With r²SCAN, we obtain for PtZr$_{7}$Si$_{8}$ in Cm, monoclinic a mean distance from the Pt site to its 7 nearest neighbours of 2.752 Å.

With r²SCAN, we obtain for AlPtLa in C2/m, monoclinic a mean distance from the Pt site to its 7 nearest neighbours of 2.782 Å.